Calculated properties

marcasite-type RuP2 (Pnnm); r2SCAN+rVV10//rev-vdW-DF2 (remark: not checked against measurements); formation energy (from solid Ru and black phosphorus) -0.70 eV per atom
W2C (P-31m); optB86b-vdW on r2SCAN geometries; formation energy (against diamond) -0.07 eV per atom